{"compound": "(11-20)-oriented monoclinic Pt-Pd-Au compound PtPd2Au surface", "space_group": "C2/m", "system": "8.3 Å thin film", "method": "r2SCAN meta-GGA", "density of electronic states g(E) within roughly 0.2 eV on either side of the Fermi level [states/eV per atom]": 1.513}
{"compound": "(110)-oriented tetragonal Ag-Cu compound Ag9Cu surface", "space_group": "P4/m", "system": "13.5 Å thin film", "method": "HISS", "density of electronic states g(E) within roughly 0.2 eV on either side of the Fermi level [states/eV per atom]": 0.239}
{"compound": "(110)-oriented tetragonal Ta-V-Mo compound Ta2VMo3 surface", "space_group": "P4/mmm", "system": "8.9 Å thin film", "method": "HISS+SOC", "density of electronic states g(E) within roughly 0.2 eV on either side of the Fermi level [states/eV per atom]": 0.604}
{"compound": "RuRhPt2Al4", "space_group": "P4mm", "system": "(110) surface, 6.5 Å film", "method": "r2SCAN+SOC", "density of electronic states g(E) within roughly 0.2 eV on either side of the Fermi level [states/eV per atom]": 0.344}